Simulation summary

rhombohedral perovskite LaAlO3, +2.25% uniaxial strain along [11-20] | DFT-PBEsol | average electron effective mass: 0.69 m0
Hf4SnO10 in C2/m | DFT-PBEsol (remark: doubtful) | average electron effective mass: 2.25 m0
SrBaTi2O6 in P4/mmm, tetragonal | DFT-PBEsol | average electron effective mass: 0.56 m0
RbAu3S2 in C2/m, monoclinic | DFT-PBE | average electron effective mass: 0.37 m0